Calculated properties

Formula & Symmetry & Case & Functional & Result \\
\hline
Ca$_2$Au$_3$Sn & Fmmm & recoil-free γ-ray resonance absorption by tin-119 & r²SCAN & isomer shift against CaSnO3 or SnO2 (Sn) 2.01 mm/s; quadrupole splitting (Sn) -1.41 mm/s; field gradient Vzz (Sn) 17.0 ×10²¹ V/m²; field gradient's asymmetry (Sn) 0.09 \\
Sn2Sb2Te5 & P-3m1 & 119Sn Mössbauer spectrum & r2SCAN+rVV10 & isomer shift against CaSnO3 or SnO2 (Sn) 3.03 mm/s; quadrupole splitting (Sn) 0.39 mm/s; field gradient Vzz (Sn) -4.66 ×10²¹ V/m²; field gradient's asymmetry (Sn) 0.00 \\
In4Sn2Bi5 & C2/m & 119Sn Mössbauer spectrum & r2SCAN+rVV10 & isomer shift against CaSnO3 or SnO2 (Sn) 2.56 mm/s; quadrupole splitting (Sn) 0.76 mm/s; field gradient Vzz (Sn) -9.07 ×10²¹ V/m²; field gradient's asymmetry (Sn) 0.28 \\
ordered Na$_2$ZnSn$_{0.5}$Ge$_{0.5}$ & Amm2 & recoil-free γ-ray resonance absorption by tin-119 & r²SCAN & isomer shift against CaSnO3 or SnO2 (Sn) 1.98 mm/s; quadrupole splitting (Sn) -0.26 mm/s; field gradient Vzz (Sn) 3.08 ×10²¹ V/m²; field gradient's asymmetry (Sn) 0.05 \\
Hf$_3$Fe$_8$Sn & R3m & recoil-free γ-ray resonance absorption by tin-119 & r²SCAN & isomer shift against CaSnO3 or SnO2 (Sn) 1.38 mm/s; quadrupole splitting (Sn) 0.01 mm/s \\
La$_8$PtSn$_2$ & C2/m & recoil-free γ-ray resonance absorption by tin-119 & r²SCAN & isomer shift against CaSnO3 or SnO2 (Sn) 1.84 mm/s; quadrupole splitting (Sn) -0.58 mm/s; field gradient Vzz (Sn) 6.60 ×10²¹ V/m²; field gradient's asymmetry (Sn) 0.59 \\
Pt2AlSn & P21/m & 119Sn Mössbauer spectrum & r²SCAN & isomer shift against CaSnO3 or SnO2 (Sn) 1.80 mm/s; quadrupole splitting (Sn) -0.66 mm/s; field gradient Vzz (Sn) 7.24 ×10²¹ V/m²; field gradient's asymmetry (Sn) 0.76 \\
LaRh$_2$SnAs & P4/nmm & recoil-free γ-ray resonance absorption by tin-119 & r²SCAN & isomer shift against CaSnO3 or SnO2 (Sn) 1.69 mm/s; quadrupole splitting (Sn) 0.31 mm/s; field gradient Vzz (Sn) -3.69 ×10²¹ V/m²; field gradient's asymmetry (Sn) 0.00 \\
LuPtSn & P-62m & recoil-free γ-ray resonance absorption by tin-119 & r²SCAN & isomer shift against CaSnO3 or SnO2 (Sn) 1.57 mm/s; quadrupole splitting (Sn) -0.64 mm/s; field gradient Vzz (Sn) 7.04 ×10²¹ V/m²; field gradient's asymmetry (Sn) 0.75 \\
Cs$_2$EuSnCl$_6$ & Fm-3m & recoil-free γ-ray resonance absorption by tin-119 & r2SCAN+rVV10 & isomer shift against CaSnO3 or SnO2 (Sn) 4.41 mm/s; quadrupole splitting (Sn) 0.00 mm/s \\
Hf$_4$AlSn & I422 & recoil-free γ-ray resonance absorption by tin-119 & r²SCAN & isomer shift against CaSnO3 or SnO2 (Sn) 1.60 mm/s; quadrupole splitting (Sn) -0.71 mm/s; field gradient Vzz (Sn) 8.60 ×10²¹ V/m²; field gradient's asymmetry (Sn) 0.00 \\
Ti$_5$AgSn$_3$ & P6$_3$/mcm & recoil-free γ-ray resonance absorption by tin-119 & r²SCAN & isomer shift against CaSnO3 or SnO2 (Sn) 1.69 mm/s; quadrupole splitting (Sn) -0.50 mm/s; field gradient Vzz (Sn) 5.46 ×10²¹ V/m²; field gradient's asymmetry (Sn) 0.79 \\
K$_3$PaSn$_2$O$_6$ & P-3m1 & recoil-free γ-ray resonance absorption by tin-119 & r²SCAN & isomer shift against CaSnO3 or SnO2 (Sn) 2.16 mm/s; quadrupole splitting (Sn) 2.05 mm/s; field gradient Vzz (Sn) -24.7 ×10²¹ V/m²; field gradient's asymmetry (Sn) 0.00 \\
Pd$_5$Sn$_2$ & Ibam & recoil-free γ-ray resonance absorption by tin-119 & r²SCAN & isomer shift against CaSnO3 or SnO2 (Sn) 1.57 mm/s; quadrupole splitting (Sn) 0.58 mm/s; field gradient Vzz (Sn) -6.96 ×10²¹ V/m²; field gradient's asymmetry (Sn) 0.27 \\
Fe2NbSn & Fm-3m & 119Sn Mössbauer spectrum & r²SCAN & isomer shift against CaSnO3 or SnO2 (Sn) 1.18 mm/s; quadrupole splitting (Sn) 0.07 mm/s; field gradient Vzz (Sn) -0.89 ×10²¹ V/m²; field gradient's asymmetry (Sn) 0.00 \\
Ru2GaSn & P4/mmm & 119Sn Mössbauer spectrum & r²SCAN & isomer shift against CaSnO3 or SnO2 (Sn) 1.22 mm/s; quadrupole splitting (Sn) -0.14 mm/s; field gradient Vzz (Sn) 1.68 ×10²¹ V/m²; field gradient's asymmetry (Sn) 0.00 \\